Calculated properties

Crystal; Space group; Case; Method; Voronoi atomic spin population ρ [electrons]
ordered Hf0.5Zr0.5O2; Pc, no. 7; Rh substituting for Hf, polar orthorhombic phase, Hf and Zr in alternate (001) planes, charge +1, spin 1, about C1 symmetry, nucleus: Rh with 6 O at 1.80 to 2.07 Å, part of the defect and with the most spin; PBEsol on HSE06 geometries; 0.985